Calculated properties

RPBE//rev-vdW-DF2 run on BF3 adsorbed on Mo(111) (remark: the same calculation in rev-vdW-DF2 missed its lab check on binding energies) finished: harmonic free energy of adsorption at 10 Pa (200 °C) = 0.65 eV, harmonic free energy of adsorption at 10 Pa (300 °C) = 0.90 eV, harmonic free energy of adsorption at 10 Pa (400 °C) = 1.14 eV